PBE0-D3(BJ)/SMD//B3LYP-D4 run on aqueous Sn(OH)3-OSn(OH)3 + Cl⁻ reaction (Sn–O cleavage, SnO2 cluster model), 3 additional explicit water molecules, 1 M etchant, pathway in which the metal first binds the incoming group (remark: this method missed its lab check; includes the metal's uptake of water; the metal may hold too few waters; forms with a further bridge, which can be much lower, were left out) finished: ΔGRC relative to isolated reactants (T = 25 °C) = -69.0 kJ/mol, ΔG‡(TS1) vs. separated reactants (Sn–Cl formation, 25 °C) = -43.7 kJ/mol, ΔG(separated reactants → intermediate) at 25 °C, with the bond still intact and a new ligand other than water on the metal = -94.1 kJ/mol, relative free energy of TS2 at 25 °C (Sn-O cleavage, separated reactants taken as zero) = -53.0 kJ/mol, ΔGPC relative to isolated reactants (T = 25 °C) = -60.1 kJ/mol
LAK on r2SCAN geometries run on amorphous In-Ga-Zn oxide (In:Ga:Zn = 10:1:1), O atom (bonded to 3 In and 1 Zn; 3.09 Å from the defect) at interstitial H (charge -1; as a hydroxyl; nearest metals Zn at 2.5 Å, In at 2.6 Å, In at 2.7 Å, In at 3.4 Å and In at 3.6 Å) (remark: such values missed their lab check; a learned potential made the glass; it may ionize in a larger cell; metals trap two of the electrons, and in HSE06 such forms are almost never as stable as charge +1; includes a lasting rearrangement of the glass) finished: C_Q (e²qQ/h) of ¹⁷O = -2.86 MHz
HSE run on interstitial O2 molecule in 3:1:1 amorphous In-Ga-Zn oxide (ratio In:Ga:Zn), at a void-edge site hosting molecular O2 (S = 1) at q = 0, neither O coordinated to a metal (remark: a learned potential made the glass; not checked against measurements, and a related check on crystals missed; one site in one model) finished: effective two-electron correlation energy (U_eff) = -0.36 eV
RPBE on r2SCAN+rVV10 geometries run on single Fe atom on freestanding 1H-MoTe2 monolayer with an Te divacancy formed by removing the top and bottom Te atoms of one column (remark: not checked against measurements; leaving the opening costs more) finished: permeation barrier across the sheet, referenced to the landing site = 0.74 eV
GGA-PBEsol run on perovskite phase of CaHfO3, pseudomorphic (001) layer, equibiaxial strain +2%, crystal symmetry P21/m (remark: not checked against measurements) finished: ω_min of the optical phonons at Γ (20-atom cell, nonanalytic term excluded) = 73 1/cm, Gamma-point frequency of the top optical branch (20-atom cell, nonanalytic term omitted) = 774 1/cm
ωB97X-D3(BJ) run on the product complex of the gas-phase protolysis NiCp2 + CH3OH → Ni(CH3O)Cp + CpH, triplet finished: H–C distance (bond formed in the reaction) = 1.11 Å, Mayer bond order (MBO) of the H–C bond created during the reaction = 0.91
HSE06 on r2SCAN geometries run on InGaZnO4 in the amorphous phase, O atom (bonded to 3 In at 2.07 to 2.18 Å), defect-free, melt-quenched sample 2 (remark: such values missed their lab check; a learned potential made the glass) finished: C_Q (e²qQ/h) of ¹⁷O = 6.52 MHz
RPBE + transition-state theory with r2SCAN vibrations run on Si adatom on the Si/Ti-terminated (001) surface of C49 TiSi2, bulk-truncated surface (remark: the same calculation in r2SCAN missed its lab check on pure metals' adatoms; this ideal face wouldn't be stable in equilibrium) finished: log10 of the surface-defect hopping diffusivity in cm²/s at 300 °C, transverse to [100] = -14.0
r2SCAN+rVV10 run on rock salt AlN with Zn on 4.17% of the cation sites and Si on 4.17% of the cation sites, stress-free, one quasi-random Al44Zn2Si2N48 cell finished: V per cation = 16.49 Å³
transition-state theory on HSE06-D3(BJ)//r2SCAN+rVV10 run on α-cristobalite SiO2(101) terminated by 4.9 non-geminal single silanol groups per nm², reaction O-SiMe3* + H2O2 → O-SiMe2(OMe)* + H2O (oxidant's insertion; following O-H* + SiMe3(NMe2) → O-SiMe3* + HNMe2; the grafted Si is bonded to one O of the surface), surface cell area 1.63 nm² (remark: not checked against measurements) finished: log10 of the rate coefficient in s⁻¹ for crossing the barrier out of the adsorbed state at 300 °C = -4.5, log10 of the rate coefficient in s⁻¹ for crossing the barrier out of the adsorbed state at 400 °C = -2.1
RPBE ΔSCF on r2SCAN+rVV10 geometries run on pristine Pt(111), surface Pt atom (bonded to H and 9 Pt; level with the adsorbate-free surface's top heavy atom; one of 3 alike) beside the adsorbed product of the step RuCp2 → C10H9Ru* + H* (RuCp2 dissociates at a C-H bond of a ring), 0.94 nm⁻² coverage (remark: its lab check passed, but had no case like this; the program warned about the relaxation's electronic state; the product may have lower forms) finished: platinum 4f7/2 electron binding energy below the Fermi level after calibration against a single experimental peak = 70.86 eV, Pt 4f7/2 BE shift from the substrate signal = -0.21 eV
r²SCAN run on β-Si3N4, carbon–hydrogen defect pair (C_N–H_i), charge 0, Cs symmetry, local vibrational mode: the highest of 2, mainly a stretch of C-H finished: kinetic energy distribution (KED) fraction for the H atom in the defect = 0.93, kinetic energy distribution (KED) fraction for the C atom in the defect = 0.07, vibration angle of the defect's H atom with respect to the c-axis = 90 °